* SnC (space group P63mc), neutral C vacancy (site 4 of 4), 48-atom cell: PBE+D3 (remark: doubtful) net μ_spin per cell 0.213 μB, maximum atom-resolved spin moment 0.019 μB
* As1 Nb4 P3 (space group C2, no. 5), Si_P center (site 1 of 2), 8.33% Si: GGA-PBEsol (remark: doubtful: the average over energy may be far from the value at the Fermi level itself, and can even change the other way) electronic density of states near the Fermi level (within about 0.4 eV) 0.300 states/eV per atom
* WMoGeSi3 (space group P4mm): GGA-PBE electronic density of states near the Fermi level (within about 0.2 eV) 0.113 states/eV per atom
* Hg2 S4 Se1 Zn3(11-20) slab (space group R3m, no. 160), 5.9 Å film: GGA-PBEsol E_vac − E_VBM 5.96 eV